- bare Cu(100) surface relative to amorphous SiO2 with 4.1 OH nm⁻², initial uptake of HfCl4 after the inhibitor aniline (100 Pa; a layer with a one-molecule gap in each cell wherever it stays), under 10 Pa of precursor: transition-state theory on rev-vdW-DF2//r2SCAN+rVV10 (no better than guessing on published processes) (remark: this method missed its lab check on sticking probabilities; first steps on ideal surfaces, not a film's selectivity; one patch of a glass that a learned potential made; the limits are for a further step that takes 1 s or no time; the slab has a lower form; this approach missed its lab check on selectivity; uptake on Cu(100) may be too high) lower bound on the uptake rate on Cu(100) relative to that on SiO2 at 250 °C, as log10 -7.9, lower bound on the uptake rate on Cu(100) relative to that on SiO2 at 350 °C, as log10 -8.5, upper bound for the uptake rate on Cu(100) relative to that on SiO2, as log10, at 250 °C 0.4, upper bound for the uptake rate on Cu(100) relative to that on SiO2, as log10, at 350 °C 1.0
- cubic Cu (copper) (space group No. 225), substitutional-interstitial Mo-C pair (Mo on the Cu site), supercell, N_sites = 108: RPBE on rescaled r2SCAN geometries (remark: not checked against measurements) E_bind for the most energetically favourable geometry found (positive if bound) 1.344 eV
- zinc-blende GeSi (space group No. 216), Cu(Ge), chemical potentials referenced to the elemental phases: r2SCAN with HSE06 band edges (remark: not checked against measurements) defect formation energy with E_F halfway between the VBM and CBM 1.95 eV, q minimizing the formation energy E_f(q) at E_F = E_g/2 above the VBM -1 e
- gas-phase ion-pair formation e⁻ + Ta(vinyl)Cl4 → TaCl4⁻ + C2H3⁺ + e⁻: PBE0-D3(BJ)//ωB97X-D3(BJ) (remark: not checked against measurements; a ground state's spin is unsure) thermochemical threshold E_th(0 K) 9.60 eV
- gas-phase DI channel e⁻ + MoCl4I → 2e⁻ + MoCl4⁺ + I: CCSD(T)//ωB97X-D3(BJ) (remark: not checked against measurements; some of this molecule's thresholds have a large triples correction) thermochemical threshold E_th(0 K) 9.44 eV
- O replacing one Se atom in isolated 1L puckered GeSe: r2SCAN+rVV10 stable defect charge q (E_F = midgap) 0.00 e
- Zn-Si co-doped wurtzite GaN with 4.17% Zn and 4.17% Si on the cation sites, no applied stress, one SQS realization with cell contents Ga44Zn2Si2N48, uniformly poled (one domain): DFT-LDA (remark: not checked against measurements) elastic stiffness constant C11 365 GPa, elastic stiffness constant C12 139 GPa, elastic stiffness constant C13 101 GPa, elastic stiffness constant C33 409 GPa, elastic stiffness constant C44 96 GPa
- β-Si3N4(0001) with 6.0 × 10^14 cm⁻² NH2 and 6.0 × 10^14 cm⁻² NH, etch step (*N)2(*NH)Si(NH2) + HCl(g) → (*N)(*NH)SiCl(NH2) + *NH (HCl breaking the Si-N back bond (to *N)), cell area 1.50 nm²: r2SCAN+rVV10 Si-Cl distance of the newly formed bond in the product 2.10 Å, N-H distance of the newly formed bond in the product 1.01 Å